First-principles data

Formula	Case	Theory	Remark	Result
gaseous Rh(hfac)(CO)2⁺	doublet, cation of: dicarbonyl(hexafluoroacetylacetonato)rhodium	ωB97X-D3(BJ)	-	zero-point energy 2.336 eV
gaseous GeMe2(OH)2⁺	doublet, cation of: dihydroxydimethylgermane	ωB97X-D3(BJ)	-	zero-point energy 2.692 eV
gaseous GeH2(OH)⁺	singlet, cation of: dihydrido(hydroxo)germanium	ωB97X-D3(BJ)	-	zero-point energy 0.796 eV; minimum harmonic frequency ω_min 576 cm^-1; highest harmonic frequency 3812 cm^-1
gaseous HfMe⁻	triplet, anion of: methylhafnium	ωB97X-D3(BJ)	more diffuse functions might bind the anion more; the ion is at best metastable	zero-point energy 0.859 eV; minimum harmonic frequency ω_min 244 cm^-1; highest harmonic frequency 3024 cm^-1
gaseous Pt(MeCp)⁺	singlet, cation of: (methylcyclopentadienyl)platinum	ωB97X-D3(BJ)	-	zero-point energy 3.043 eV
gaseous Mo(CO)(N2)⁻	quartet, anion of: carbonyl(dinitrogen)molybdenum	ωB97X-D3(BJ)	a ground state's spin is unsure	zero-point energy 0.392 eV; minimum harmonic frequency ω_min 50 cm^-1; highest harmonic frequency 1968 cm^-1
gaseous Hf(NMe2)4	name: tetrakis(dimethylamido)hafnium (TDMAH)	ωB97X-D3(BJ)	-	zero-point energy 8.882 eV
gaseous TaO(NH2)2	name: diamidooxotantalum	ωB97X-D3(BJ)	-	zero-point energy 1.449 eV; minimum harmonic frequency ω_min 47 cm^-1; highest harmonic frequency 3662 cm^-1
gaseous GeI	name: iodogermylidyne radical	ωB97X-D3(BJ)	-	zero-point energy 0.016 eV; ω_e 264 cm^-1
gaseous ScMe2⁻	singlet, anion of: dimethylscandium	ωB97X-D3(BJ)	-	zero-point energy 1.771 eV
gaseous InF(NH2)	name: amidofluoroindium	ωB97X-D3(BJ)	-	zero-point energy 0.708 eV; minimum harmonic frequency ω_min 123 cm^-1; highest harmonic frequency 3627 cm^-1
gaseous Mn(MeCp)(CO)⁺	sextet, cation of: carbonyl(methylcyclopentadienyl)manganese	ωB97X-D3(BJ)	-	zero-point energy 3.262 eV
gaseous SiCl2(py)	name: dichloro(pyridine)silicon	ωB97X-D3(BJ)	-	zero-point energy 2.601 eV
gaseous RuF⁺	quintet, cation of: ruthenium monofluoride	ωB97X-D3(BJ)	-	zero-point energy 0.044 eV; ω_e 715 cm^-1
gaseous Al(allyl)Me2	name: (allyl)dimethylaluminium	ωB97X-D3(BJ)	-	zero-point energy 3.867 eV
gaseous CdMe⁻	singlet, anion of: methylcadmium	ωB97X-D3(BJ)	-	zero-point energy 0.876 eV; minimum harmonic frequency ω_min 321 cm^-1; highest harmonic frequency 3052 cm^-1
gaseous NOI⁺	doublet, cation of: iodooxonitrogen	ωB97X-D3(BJ)	-	zero-point energy 0.170 eV
gaseous SiF2I⁺	singlet, cation of: difluoroiodosilyl radical	ωB97X-D3(BJ)	-	zero-point energy 0.203 eV
gaseous PCl2(SH)⁺	doublet, cation of: dichloro(sulfanyl)phosphine	ωB97X-D3(BJ)	-	zero-point energy 0.388 eV; minimum harmonic frequency ω_min 170 cm^-1; highest harmonic frequency 2698 cm^-1
gaseous SiCl2(OH)2	name: dichlorodihydroxysilane	ωB97X-D3(BJ)	-	zero-point energy 0.882 eV; minimum harmonic frequency ω_min 105 cm^-1; highest harmonic frequency 3937 cm^-1
gaseous ZrH2Cl⁻	triplet, anion of: chlorodihydridozirconium	ωB97X-D3(BJ)	a ground state's spin is unsure	zero-point energy 0.240 eV
gaseous GeF3(NH2)	name: aminotrifluorogermane	ωB97X-D3(BJ)	-	zero-point energy 0.903 eV; minimum harmonic frequency ω_min 80 cm^-1; highest harmonic frequency 3690 cm^-1
gaseous WH2F4⁺	doublet, rearranged, cation of: tetrafluorodihydridotungsten	ωB97X-D3(BJ)	-	zero-point energy 0.666 eV; minimum harmonic frequency ω_min 104 cm^-1; highest harmonic frequency 4127 cm^-1
gaseous OsF4⁺	quartet, cation of: osmium tetrafluoride	ωB97X-D3(BJ)	a ground state's spin is unsure	zero-point energy 0.260 eV; minimum harmonic frequency ω_min 76 cm^-1; highest harmonic frequency 814 cm^-1